Calculated properties

clean Ru(0001) surface, reaction HfCl4 → HfCl3* + Cl* at a full inhibitor layer of thiophene (bound by thiophene → C4H4S*; 2.5 per nm²), lateral cell area: 1.57 nm² by rev-vdW-DF2//r²SCAN+rVV10 (remark: not checked against measurements; an unconfirmed saddle) => transition-state energy (relative to the separated reactants) -0.68 eV, activation barrier (from the adsorbed state) 0.15 eV, shift of the transition-state energy by the inhibitor (inhibited less uninhibited surface, each at its best site) 1.65 eV
OH-terminated amorphous SiO2 (4.1 OH nm⁻²), reaction O-H* + HfCp(NMe2)3 → O-Hf(C5H5)(NMe2)2* + HNMe2 (HfCp(NMe2)3 = (cyclopentadienyl)tris(dimethylamido)hafnium) at a full inhibitor layer of 1,2,4-triazole (bound by triazole + OH* → C2H2N3* + H2O; 3.4 per nm²), lateral cell area: 1.45 nm² by rev-vdW-DF2//r²SCAN+rVV10 (remark: not checked against measurements; from a constrained structure, not a true saddle; one patch of a glass that a learned potential made; the slab has a lower form) => transition-state energy (relative to the separated reactants) 0.87 eV, activation barrier (from the adsorbed state) 1.66 eV, shift of the transition-state energy by the inhibitor (inhibited less uninhibited surface, each at its best site) 2.34 eV
amorphous Si3N4 with 4.3 NH2 and 4.3 NH per nm², reaction [C4H11N]* + MoCl5 → [C4H11N]·MoCl5 at a full inhibitor layer of butylamine (bound by BuNH2 → C4H11N*; 1.7 per nm²), 1.16 nm² cell by rev-vdW-DF2//r²SCAN+rVV10 (remark: not checked against measurements; an unconfirmed saddle; its edge-sharing tetrahedra may be unusually reactive; one patch of a glass that a learned potential made; the slab has a lower form) => transition-state energy (relative to the separated reactants) -0.82 eV, activation barrier (from the adsorbed state) 1.16 eV
clean W(110) surface, reaction AlCl3 → AlCl2* + Cl* at a full inhibitor layer of (dimethylamino)trimethylsilane (bound by SiMe3(NMe2) → SiC5H14N* + ½ H2; 2.0 per nm²), lateral cell area: 1.48 nm² by optB88-vdW//r²SCAN+rVV10 (remark: not checked against measurements; the inhibitors move aside, over an unknown barrier; the top may be a constrained point on the way into the layer) => transition-state energy (relative to the separated reactants) -0.94 eV